Computed values

compound; symmetry; theory; result; lab value
CeOs4B4; No. 86; DFT-r2SCAN; "ρ 13.76 g/cm3; energy relative to competing phases -52 meV per atom; cohesive energy Ec 7.27 eV/atom; DOS(EF) 0.07 per eV per atom"; -
YCdSbTe; No. 156; DFT-HSE06; magnetization M 0.00 μ_B/atom; -
Mg2Ag; No. 189; DFT-PBE; incompressibility 52 GPa; -
BaLaCuO4; I4mm; DFT-r2SCAN; "largest site-resolved magnetic moment 0.74 μB; spontaneous magnetization 0.00 T; E(lowest non-FM order) − E(FM) -142 meV per magnetic atom"; -
RbLiBe2As2; No. 164; DFT-r2SCAN; calculated lowest direct bandgap 1.60 eV; -
KCrCl3; I4/mcm; r²SCAN+U; "largest site-resolved magnetic moment 3.48 μB; spontaneous magnetization 0.38 T; unsigned degree of spin polarisation at EF 100 %; E(lowest non-FM order) − E(FM) 9 meV per magnetic atom"; -
BaLu2S4; No. 63; DFT-r2SCAN; "ρ 5.92 g/cm3; energy relative to competing phases 34 meV per atom; cohesive energy Ec 5.61 eV/atom"; BaLu2S4 (CaFe2O4 type, Pnma): density 5.99 g/cm³ (X-ray density)
Ni4BP; P-6; a learned potential, which relaxed it where DFT didn't; "volume of the structure optimised with an ML potential alone 9.66 Å³ per atom; ΔEf (MLIP-only relaxation) -0.433 eV/atom; MLIP hull distance at the MLIP-optimized geometry 11 meV per atom"; -
CoFe2CrO6; No. 146; DFT-HSE06; calculated electronic band gap 2.74 eV; -
Rb2GaTiCl6; C2/m; r²SCAN+U; "largest site-resolved magnetic moment 0.84 μB; spontaneous magnetization 0.04 T; E(lowest non-FM order) − E(FM) 0.0 meV per magnetic atom"; -
ScPd2Si2; I4/mmm; DFT-r2SCAN; enthalpy of formation -0.84 eV/atom; -
brannerite-type thorium titanate; -; DFT-r2SCAN; "negative of the energy of reaction with solid silicon 0.94 eV per Si atom; first-stage gravimetric Si uptake capacity 3.0 %"; -
NaTiSi2O6 pyroxene; No. 15; r²SCAN+U; "ρ 3.35 g/cm3; energy relative to competing phases -59 meV per atom"; -
Ba2Sr2Ni3O9; No. 5; DFT-r2SCAN; calculated electronic band gap 0.81 eV; -
K3Nb3Si2O13; P31c; r²SCAN+rVV10; incompressibility 109 GPa; -
K2MoO3S; No. 12; DFT-r2SCAN; magnetization M 0.00 μ_B/atom; -